First-principles data

crystal  case  method  remark  result
cadmium-doped GaAlAs2 (P-4m2) with [Cd_Al] = 1.4×10²¹ cm⁻³ (12.5% of that sublattice)  ordered alloy, neutral dopants in a periodic supercell, undoped r2SCAN lattice parameters, without SOC  TASK on r2SCAN geometries  not checked against measurements  spectral weight kept by the unfolded band (at the Fermi surface) 66 %; share of the band on Cd (at the Fermi surface) 7.2 %; share of the band on the replaced atom before doping (at the Fermi surface) 1.0 %
InSb (F-43m) at a substitutional Sn doping level of 9.0×10²⁰ cm⁻³ (In-site dopant fraction x = 6.25%)  ordered neutral dopants, r2SCAN+rVV10 lattice parameters of the pristine host, spin-orbit coupling neglected  TASK on r2SCAN geometries  not checked against measurements  spectral weight kept by the unfolded band (at the Fermi surface) 57 %; share of the band on Sn (at the Fermi surface) 13 %; share of the band on the replaced atom before doping (at the Fermi surface) 3.0 %